First-principles data

Formula	Space group	Case	Method	Remark	Result
monoclinic HfO2	P21/c	indium–nitrogen complex (In_{Hf}–N_{O}), charge +1, spin 1/2, on the O site with 3 Hf at a mean 2.08 Å, about C1 symmetry, nucleus: O with 3 Hf at 2.05 to 2.11 Å, 2.7 Å from the atom with the most spin	PBEsol on HSE06 geometries	-	isotropic ¹⁷O hyperfine constant A_iso -8.51 MHz; ¹⁷O anisotropic HFCC A_aniso (A∥ = A_iso + 2A_aniso) -6.59 MHz; ¹⁷O quadrupolar coupling constant CQ -0.77 MHz; N↑ − N↓ in the atom's Voronoi cell 0.041 electrons
θ-Al2O3	C2/m	nitrogen–vacancy complex (N_{O}–V_{Al}), charge -1, spin 1/2, on the Al site with 4 O at a mean 1.77 Å and the O site with 3 Al at a mean 1.79 Å, about C1 symmetry, nucleus: O with 3 Al at 1.76 to 1.89 Å, 3.12 Å from the atom with the most spin	HSE06	this charge is never the stable one	isotropic ¹⁷O hyperfine constant A_iso -4.17 MHz; ¹⁷O anisotropic HFCC A_aniso (A∥ = A_iso + 2A_aniso) -2.51 MHz; ¹⁷O quadrupolar coupling constant CQ 2.74 MHz; ηQ 0.35; N↑ − N↓ in the atom's Voronoi cell 0.014 electrons; PAW-sphere s spin population of the atom 0.001 electrons